{"formula": "an O vacancy with added N near the interface of amorphous HfO2 on amorphous In2O3", "case": "5.4 Å into the amorphous HfO2 from interface 1", "xc": "r2SCAN meta-GGA", "remark": "one site in one model; a metastable level in HSE06; the defect moves or rebonds away from this site; includes a wider rearrangement of the stack; the same calculation in HSE06 missed its lab check", "transition level above valence band of amorphous In2O3 (+2/+1) [eV]": 0.74}